Computed values

Ni-Au compound NiAu, thin (001)-oriented layer, approx. thickness 14 Å, Pd instead of the outermost Au by GGA-PBEsol → net moment 0.39 μB per atom
Sc2S3 in P-3m1, sheet, 2 layers by evGW0@r²SCAN → theoretical smallest direct gap 4.516 eV [lab value: bulk Sc2S3 (Fddd): band gap = 2.8 eV]
Sr-Cu compound SrCu, thin (11-20)-oriented layer, around 8 Å in thickness by HSEsol (remark: doubtful: this k-mesh is coarse for a metal) → work function 2.76 eV
Co-Zn compound Co3Zn in P-6m2, no. 187 by r²SCAN → energy of formation 0.03 eV per atom
Y5Ge3 in P63/mcm, La substituting for Y (8-fold site), 1 in 20 by optB88-vdW → density of states within about 0.4 eV of the Fermi level 0.633 states/eV per atom
CaO4Cl2, neutral Ca vacancy in a sheet, 28-atom cell by LDA → work function 4.80 eV
Co-Ag-Cu-Al compound Co2AgCu2Al5 in Cm, no. 8, (010)-oriented surface, d_slab = 4.0 Å by HSE12s → theoretical band gap 0.00 eV
Ba3SmInS6 in R-3c by HSE06 → largest spin moment on one atom 4.963 μB
CsAlTe2 in I4/mcm, (100) surface, 13.5 Å film by r²SCAN → ionization potential 5.39 eV
rubidium gallium fluoride Rb3GaF6 in P-1, no. 2, Cd_Ga center, substitution level 1/4 by WC → theoretical widest gap near the Fermi level 5.216 eV, theoretical gap between filled and empty levels 0.000 eV
strontium silver phosphide SrAgP in P63/mmc, no. 194, (11-20)-oriented surface, d_slab = 8.7 Å by EV93 → electron affinity 2.64 eV
Y4As3Sb in Cmmm, no. 65, Se_As center (site 1 of 2), substitution level 1/12 by r²SCAN → lattice constant a 8.377 Å, lattice constant b 11.85 Å, lattice constant c 4.183 Å, mean distance from the doped site to its 6 nearest neighbours 2.948 Å, change in volume per atom -0.155 %
Hf-Mn-Pt compound HfMn3Pt12 in P4/mmm, no. 123, V_Pt (q = 0) center (site 2 of 5), 32-atom host supercell by r²SCAN (remark: doubtful) → net spin moment of the cell 26.69 μB
cadmium zinc telluride CdZn2Te3 in Cc, no. 9, Hg_Cd center, substitution level 1/6 by HSE06 (remark: doubtful: it includes the strain energy of another functional's geometry) → substitution energy 0.62 eV
yttrium telluride Y5Te, thin (110)-oriented layer, around 13 Å in thickness by LDA → work function 3.18 eV
HfZr2SeSTe4 in Cm, no. 8 by rev-vdW-DF2 → density of states within about 0.4 eV of the Fermi level 0.293 states/eV per atom, energy of mixing from HfZr2Se2Te4 and HfZr2S2Te4 in the Cm structure 1.135 meV/atom